{"formula": "quartz (silicon dioxide)", "sg": "P3_221", "case": "oxygen–germanium defect pair (O_i–Ge_Si), charge +1, spin 1/2, about C1 symmetry, nucleus: O with 1 O at 1.31 Å and 1 Si at 1.76 Å, part of the defect, 1.31 Å from the atom with the most spin", "xc": "r²SCAN on HSE06 geometries", "quadrupole coupling eQVzz/h of ¹⁷O [MHz]": -13.5, "net spin on the atom (in its Voronoi cell) [electrons]": 0.435}